Calculations on rhombohedral K<sub>3</sub>CaY<sub>3</sub>Te<sub>7</sub> [R3m] with r²SCAN+rVV10 yield a bulk modulus of 32 GPa.
Calculations on YMnNiSi2 [P4/nmm] with DFT (r2SCAN) yield a bulk modulus of 113 GPa.